formula  space group  system  theory  remark  result
Ni3VO5  P-1, #2  -  r2SCAN+U  -  enthalpy of formation -1.62 eV atom⁻¹
BaMnO2  Imma, #74  -  a test of r2SCAN's magnetic order (no splitting calculated)  not an altermagnet  average altermagnetic spin splitting (HSE06) 0.000 eV
Ir2FeAl  P4/mmm, #123  -  r2SCAN  -  cell volume per atom 13.5 Å³ per atom
BiNbReO6  P-1  -  HSE06  -  cell volume per atom 12.7 Å³ per atom
Cu3Re2O10  P-1, #2  -  r2SCAN+U+rVV10  -  density ρ 5.74 g/cm³; decomposition energy ΔEd (compound minus competing phases) 107 meV per atom
Fe3N3H2  P1  -  r2SCAN  -  net magnetization 0.00 μ_B/atom
Ni15S32  R-3, #148  double counting: fixed, kelvin: 600  PBEsol+DMFT at 600 K with a fixed double counting, paramagnetic  -  DMFT-calculated electronic gap of the paramagnet 0.0 eV; DMFT quasiparticle mass enhancement m*/mb 1.80; DMFT-calculated electronic heat capacity coefficient per f.u. 148.0 mJ/(mol K²); largest PM-state long-lived site magnetic moment along one axis calculated with DMFT 0.50 μ_B; largest unscreened (instantaneous) local moment along one axis within DMFT 1.14 μ_B
SrY2Te4  C2/m, #12  -  r2SCAN+rVV10  -  density ρ 5.05 g/cm³; decomposition energy ΔEd (compound minus competing phases) 9 meV per atom; E_coh per atom 4.73 eV atom⁻¹
Mg2TaO4  I4_1/amd, #141  -  r2SCAN  -  density ρ 6.39 g/cm³; decomposition energy ΔEd (compound minus competing phases) 198 meV per atom; E_coh per atom 6.05 eV atom⁻¹
chalcopyrite ZnGeSb2  -  -  HSEsol  -  net magnetization 0.00 μ_B/atom
Sr3AuPO2  Pmm2, #25  -  r2SCAN  -  cell volume per atom 20.7 Å³ per atom
NiV2Cl6  C2/m, #12  -  r2SCAN+U  -  cell volume per atom 22.3 Å³ per atom
Ni2HfZrS6  P312  -  r2SCAN  -  largest local moment 1.37 μ_B; saturation magnetic polarisation Js 0.00 T; energy change from FM to the most stable non-FM ordering -93 meV per magnetic atom
NbV2C  Cmcm, #63  -  r2SCAN  -  enthalpy of formation -0.42 eV atom⁻¹
Cu2V3O6  P-1, #2  -  r2SCAN+U  -  shear modulus 38 GPa; E 104 GPa
ordered Mg0.25Zn0.75O  Pm-3m, #221  -  r2SCAN  -  cell volume per atom 9.6 Å³ per atom